First-principles data

GGA-PBEsol gives trigonal BeZnS₂ (beryllium zinc sulfide) in P3m1 (+1% strain applied along the [0001] axis) an aggregate compressional wave velocity V_P of 6.457 km/s, an isotropic aggregate V_S of 3.610 km/s and a θ_D from elastic constants of 467.7 K.